Calculated properties

At the r2SCAN level, Ba3 Cr1 N3(11-22) surface (space group P6<sub>3</sub>/m) (non-spin-polarized) shows a surface energy of 0.6 J/m².

According to r2SCAN, HoPdAl (space group P-62m) (remark: 4f moments left out) has a net moment of 0.0 μB per atom.

According to r2SCAN+rVV10, O11 Se2 V2 (space group C2/c) has a volume of 13 Å³ per atom.

According to HSE06, Cu1 O2 Rb1 (space group Cmcm) has a calculated band gap of 3.0 eV.

At the r2SCAN+rVV10 level, As3 Ge3 K1(001) surface (space group Pnma) shows a surface energy of 0.4 J/m².

At the r2SCAN level, Cu1 Hf2 Pt3(111) surface (space group P4mm) shows a surface energy of 1.8 J/m².

At the r2SCAN level, Al8 Mn4 Y1 (space group I4/mmm) shows a density of 4.33 g/cm³, an energy above competing phases of -9 meV/atom, a cohesive energy of 3.89 eV/atom and a states at Fermi level of 0.30 per eV per atom.

At the r2SCAN level, Ca2Nb2O7 (space group P21) shows a shear modulus of 68 GPa and a Young's modulus of 172 GPa.